DFT results

- InZrF₇ (No. 4): r2SCAN+rVV10 enthalpy of formation -3.48 eV/atom
- RbPbBr3 (Pnma): r2SCAN+rVV10 mean atomic volume 34.6 Å³ per atom
- TaPd₂ (No. 71): r²SCAN theoretical density 14.03 g/cc, energy relative to competing phases -11 meV atom⁻¹, cohesive energy Ec 5.84 eV/atom, DOS at EF 0.57 per eV per atom
- γ-CuI (F-43m): r2SCAN+rVV10 theoretical density 5.91 g/cc, energy relative to competing phases 26 meV atom⁻¹, cohesive energy Ec 2.96 eV/atom [experiment: density = 5.68 g/cm³ (marshite, γ, sphalerite type), cohesive energy = 123 kcal/mol]